Calculations on a neutral germanium vacancy (site 6 of 7) in Ge$_{7}$Si$_{5}$ [Pm, #6] (supercell of 24 atoms) with PBEsol yield a theoretical occupied-unoccupied gap of 0.000 eV.